{"compound": "cubic Ir", "space_group": "Fm3̄m", "system": "rhodium atoms randomly occupying iridium lattice sites, 5.8 for every 100 atomic sites of the perfect crystal", "method": "DFT (PBEsol)", "mass density [g/cc]": 22.1, "volume dilatation referred to a perfect lattice of as many sites (uncertain by no less than 0.5 percentage points) [%]": -0.2}
{"compound": "cubic Mo", "space_group": "Im3̄m", "system": "tungsten atoms randomly occupying molybdenum lattice sites, 6.0 for every 100 atomic sites of the perfect crystal", "method": "DFT (PBEsol)", "mass density [g/cc]": 11.0, "volume dilatation referred to a perfect lattice of as many sites (uncertain by no less than 0.5 percentage points) [%]": 0.1}